Simulation summary

compound; space group; theory; formation energy [eV atom⁻¹]
CuAsTe; Pnma; r2SCAN; -0.07
LaMgZnTaO6; P4_2/n, #86; r2SCAN; -3.00